First-principles data

With rigid-ion Morse (force field), we obtain for hexagonal Mg₂Sc₂O₅ (P6₃/mmc) an elastic tensor component C44 of 45.76 GPa, a Poisson's ratio (Hill) of 0.365, a polycrystalline longitudinal sound velocity of 8.171 km s⁻¹, a transverse elastic wave velocity in the polycrystal of 3.762 km s⁻¹ and an elastic Debye temperature θD of 542.8 K.